Computed values

Q: What does DFT (r2SCAN) give for HfTiMnFe (#216)?
A: The closest Hf–Fe contact distance is 2.73 Å, the closest Hf–Mn contact distance is 2.73 Å and the closest Ti–Mn contact distance is 2.73 Å.

Task: estimate the hybrid DFT (HSE06) result for Ca2MnGaO5 (#62).
Answer: maximum magnitude of the atomic-sphere moment μ(Mn) 3.31 Bohr magnetons

Task: estimate the r2SCAN+rVV10 result for C20H24CoN14O4 (#2).
Answer: average QTAIM atomic volume of Co 9.2 Å3, average QTAIM atomic volume of C 9.6 Å3, average QTAIM atomic volume of O 17.7 Å3, average QTAIM atomic volume of N 13.2 Å3 and average QTAIM atomic volume of H 4.8 Å3

Q: What does DFT (r2SCAN) give for HfWAl6 (#123)?
A: The R(450 nm) is 57 %, the R(550 nm) is 50 %, the R(633 nm) is 52 % and the R(650 nm) is 53 %.

Q: What does r2SCAN+rVV10 give for C10H12Br4Cl2CuN2O (P-1)?
A: The average Bader charge of Cl is -0.20 e.

Task: estimate the DFT (r2SCAN) result for MgAu2ZnGa (#156).
Answer: ΔH_f -0.37 eV/atom

Task: estimate the DFT (r2SCAN) result for Ho5Tl3 (#140).
Answer: elastic stiffness C11 121 GPa, elastic stiffness C12 30.9 GPa, elastic stiffness C13 48.0 GPa, elastic stiffness C33 69.1 GPa, elastic stiffness C44 49.4 GPa and elastic stiffness C66 41.5 GPa

Task: estimate the hybrid DFT (HSE06) result for C6H12BNO6 (#20).
Answer: calculated direct band gap 6.65 eV and calculated band gap including spin-orbit coupling 6.65 eV

Task: estimate the DFT (r2SCAN) result for Ba3GdRu2O9 (P63/mmc).
Answer: electron effective mass m* 1.60 m_0

Task: estimate the DFT (r2SCAN) result for HfTiNi2 (#11).
Answer: interband ε_2 at 0.5 eV 55, interband ε_2 at 0.75 eV 56, interband ε_2 at 1 eV 43, interband ε_2 at 1.25 eV 35, interband ε_2 at 1.5 eV 27 and interband ε_2 at 2 eV 21

Q: What does DFT (r2SCAN) give for Ta2VB6 (#191) (remark: metallic, and in good metals electrons carry most of the heat)?
A: The K/μ is 1.29, the longitudinal sound velocity is 7.55 km s⁻¹, the transverse elastic wave velocity v_t is 4.66 km s⁻¹, the average speed of sound is 5.14 km s⁻¹, the Debye temperature θ_D is 745 K and the κ_ph,min is 2.2 W/(m·K).

Q: What does DFT (r2SCAN) give for LiCeF5 (I41/a)?
A: The bulk modulus is 57 GPa.